DFT results

Task: estimate the r²SCAN+rVV10 result for monoclinic Rb<sub>3</sub>SnSb<sub>3</sub> (Cm).
Answer: formation energy -0.5 eV atom⁻¹

Task: estimate the r2SCAN result for monoclinic Sr<sub>3</sub>Pt<sub>2</sub>O<sub>6</sub> (C2/c).
Answer: bulk modulus B 109 GPa

Q: What does r2SCAN give for cubic YPd<sub>7</sub> (Fm-3m)?
A: The Y 4d PDOS per atom integrated over occupied states is 2.0, the occupied Y 4d band center relative to the Fermi level is -3.20 eV, the Pd 4d PDOS per atom integrated over occupied states is 9.3 and the occupied Pd 4d band center relative to the Fermi level is -2.48 eV.

Task: estimate the r2SCAN result for tetragonal Y<sub>2</sub>NiPt<sub>4</sub>Si<sub>3</sub> (P-4m2).
Answer: atomic volume 17 Å^3/atom

Q: What does r2SCAN give for NaAlGe2O6 (C2/c)?
A: The CBM effective mass is 0.43 m0.

Q: What does r2SCAN give for tetragonal La<sub>6</sub>Fe<sub>13</sub>Sn (I4/mcm)?
A: The mean Bader basin volume V<sub>Bader</sub> of La is 27.4 Å3, the mean Bader basin volume V<sub>Bader</sub> of Fe is 15.2 Å3 and the mean Bader basin volume V<sub>Bader</sub> of Sn is 43.1 Å3.

Task: estimate the r2SCAN result for tetragonal TiCuAs<sub>2</sub> (P4/nmm).
Answer: lightness in the CIE L*a*b* color space 79, CIELAB a* 2, CIE b* 3 and chroma (C*<sub>ab</sub>) 4

Q: What does r2SCAN give for monoclinic Ba<sub>2</sub>Mg<sub>3</sub>Sn<sub>4</sub> (C2/m)?
A: The Ba 5d partial density of states at the Fermi level per eV per Ba atom is 0.51, the Sn 5s partial density of states at the Fermi level per eV per Sn atom is 0.049 and the Sn 5p partial density of states at the Fermi level per eV per Sn atom is 0.27.

Q: What does r2SCAN give for monoclinic RbPb(CO<sub>3</sub>)<sub>2</sub> (C2/c)?
A: The total DOS at the Fermi energy calculated with SOC is 0.23 per eV per atom.

Task: estimate the r2SCAN result for orthorhombic YMg<sub>5</sub>Ir<sub>2</sub> (Immm).
Answer: Y 4d partial density of states at the Fermi level per eV per Y atom 0.59 and Ir 5d partial density of states at the Fermi level per eV per Ir atom 0.31

Q: What does r2SCAN give for rhombohedral Ca<sub>2</sub>YAg<sub>9</sub> (R-3m)?
A: The ρλ along the worst axis is 17.5 ×10⁻¹⁶ Ω m².

Task: estimate the r2SCAN result for TiCoIrGa (F-43m).
Answer: Ti 3d PDOS per atom integrated over occupied states 2.9, occupied Ti 3d band center relative to the Fermi level -2.76 eV, Co 3d PDOS per atom integrated over occupied states 7.8, occupied Co 3d band center relative to the Fermi level -2.30 eV, Ir 5d PDOS per atom integrated over occupied states 8.0 and occupied Ir 5d band center relative to the Fermi level -3.52 eV